Task: estimate the BLYP result for CrIr2 in P-62m (remark: doubtful: it includes the strain energy of another functional's geometry).
Answer: formation energy -0.11 eV per atom

Q: What does HSE06+D3 give for an isolated sheet of F6 In1 Rh1 in C2/m, monoclinic (1L)?
A: The calculated smallest direct gap is 4.032 eV and the hole mass (harmonic mean over directions) is 4.837 m_e.

Q: What does r²SCAN give for YGa4ScN6 in C2/m (remark: doubtful)?
A: The hole mass (harmonic mean over directions) is 0.454 m_e.

Q: What does HSE give for a neutral sulfur interstitial in Ag1 K2 S4 V1 in C2/c, monoclinic (cell size N_atoms = 32)?
A: The largest shift of a host atom is 0.595 Å.

Task: estimate the r²SCAN result for ruthenium substituting for copper in B2 PdCu (site fraction 1/16).
Answer: substitution energy 1.12 eV

Task: estimate the HSE result for a neutral nitrogen monovacancy (next to 2 In, 3 Sc and 1 Y) in In1 N4 Sc2 Y1 in P2/m, monoclinic (supercell size: 32 atoms, reference: pure elements) (remark: doubtful: it includes the strain energy of another functional's geometry).
Answer: formation energy 2.93 eV

Q: What does MACE-MPA-0 (machine-learned potential) give for In2Sn2O7 in C2/m?
A: The elastic Debye temperature is 321.7 K.

Q: What does r2SCAN+rVV10 give for platinum substituting for iron (next to 1 Al and 13 Fe) in Al1 Fe8 in I4/mmm, tetragonal (site fraction 1/24)?
A: The density of states within about 0.4 eV of the Fermi level is 0.668 states/eV per atom, the spin polarisation near the Fermi level is -47.93 %, the net spin moment of the cell is 59.59 μB and the largest spin moment on one atom is 2.791 μB.

Q: What does HISS give for As2 Hf3 P2 Zr3 in Cm, monoclinic?
A: The calculated band gap is 0.00 eV.

Task: estimate the r²SCAN result for Ca1 Ge8 Mg3 O20 in Pm, monoclinic.
Answer: energy of mixing from CaGe2O5 and MgGe2O5 in the Pbam structure 5.238 meV/atom

Q: What does HISS give for Co1 Mo6 Pt1 in P4/mmm, tetragonal?
A: The density of states within about 0.4 eV of the Fermi level is 0.632 states/eV per atom.

Q: What does r2SCAN+rVV10 give for zinc substituting for cadmium in Cd2 Mn1 O6 Sb1 in C2/m, monoclinic (site fraction 1/8) (remark: not the ground state)?
A: The substitution energy is -0.14 eV.